Calculated properties

4H-SiC, complex of Mg incorporated on the Si sublattice and Mg incorporated on the Si sublattice (MgSi–MgSi), 4H polytype, charge +1, spin 5/2, on the hexagonal site of Si and the quasi-cubic site of Si, about Cs symmetry, nucleus: Si with 4 C at 1.84 to 1.88 Å, 3.89 Å from the atom with the most spin, mean of 2 alike by HSE06 (remark: the isotropic part lacks core polarization) => isotropic ²⁹Si hyperfine parameter A_iso 10.7 MHz, anisotropic ²⁹Si hyperfine constant b (A∥ = a + 2b) -0.20 MHz